First-principles data

trigonal TaZr₂C₂N (No. 156)
functional: DFT (PBEsol)
formation energy: -1.1 eV per atom

trigonal TaSiC₂ (No. 156)
functional: MACE-MPA-0 (machine-learned potential)
bulk modulus: 169 GPa